DFT (LDA) gives AgAsO3 (C2/m) (remark: doubtful: the gap is so narrow that the bands may be crossed or inverted) a calculated band gap of 0.08 eV.
rev-vdW-DF2 predicts that a (100) film of Ba2Cu2O3 (about 13 Å thick (on the ordered crystal's own axes), with Ca for the outermost Ba) has a calculated band gap of 1.58 eV.
DFT-HSE06 gives the (101) surface of Ru4RhAl5 (P4/m) (10.8 Å film) a calculated band gap of 0.00 eV.
DFT-HSE06 predicts that the (100) surface of SrTe2 (I4/mcm) (13.8 Å film) has a calculated band gap of 1.54 eV.